[r2SCAN] EuMnO2 (P4/mmm): maximum on-site magnetic moment = 6.59 Bohr magnetons, volume magnetization μ0M = 0.68 T, spin polarization ratio at the Fermi energy (absolute value) = 80 %, lowest energy among non-FM spin configurations, referenced to FM = -69 meV per magnetic atom
[r²SCAN+U] Li5Fe4O9 (C2/m): ΔHf = -1.83 eV/atom
[PBEsol] CsInSn2Te6 (P1): average volume per atom = 38.2 Å^3/atom
[PBE] DyNi4B4 (P42/n): ρ = 7.70 g/cm^3, energy relative to the most stable decomposition products = 64 meV/atom, density of states at the Fermi energy = 0.46 per eV per atom
[HSE06] BeSiO3 (Aem2) (remark: without LO-TO splitting): highest phonon wavenumber at q = 0 (without LO–TO splitting) = 1136 cm⁻¹
[r²SCAN+rVV10] Be2SbO2 (P21/c): net magnetization = 0.00 μ_B/atom
[PBE] KSb(AsO4)2 (P-3m1): theoretical bandgap = 1.20 eV
[HSE06] Ag2SrSiS4 (I-42m): average volume per atom = 22.2 Å^3/atom